Simulation summary

With DFT-r2SCAN, we obtain for Ge_{i} in bixbyite O3Sc2 (most stable configuration on the diffusion path) (remark: not checked against measurements) a lowest principal value of the defect elastic dipole, q = +4, Fermi energy at the valence-band maximum (expansion positive) of 13.3 eV, a middle principal elastic dipole moment at charge +4, Fermi level at VBM (sign convention: positive expands the crystal) of 13.3 eV and a P_1 in the +4 charge state for E_F = E_v (elastic dipole principal values ordered P_1 ≥ P_2 ≥ P_3, positive for dilatation of the crystal) of 16.3 eV.
With r2SCAN+rVV10, we obtain for the band of the twist of SiH2 bonded to two Si (mixed with the wag of SiH2 bonded to two Si; rock of SiH3 bonded to Si; one mode per cell) at the reacting site after the step Si2H6(g) → Si2H5* + H* (at the two atoms of one dimer (bare Si and bare Si)) on 2×1 reconstruction of clean Si0.25Ge0.75(001) (2.5 nm² supercell) (remark: not checked against measurements; the product may have lower forms) an I_IR per cell (E ⊥ surface) of 2.8 km/mol.
Calculations on SF6 adsorbed on the clean β-Si3N4(0001) surface (coverage 0.67 per nm², reacted: split into SF2 (on N) and 4 × F (on Si), 4 S-F bonds opened) with ωB97M-V//r2SCAN+rVV10 (remark: not checked against measurements; the surface is metastable, as it has a lower form; other products may be lower) yield a reactive adsorption energy from the gas (negative if exothermic) of -13.30 eV.
With RPBE//r2SCAN+rVV10, we obtain for the reaction W(CO)6 → W(CO)5* + CO (neutral ligand's displacement) on hydroxylated m-HfO2(-111) (2.3 terminal OH nm⁻², 2.3 bridging OH nm⁻²) (surface cell area 1.31 nm²) (remark: not checked against measurements; a more strongly bound state lies off this path; the barrier may be largely the molecule's release from another site) an activation barrier relative to the adsorbed state of 1.67 eV and an overall activation energy, largest rise from any state to a later one, with desorption included of 2.15 eV.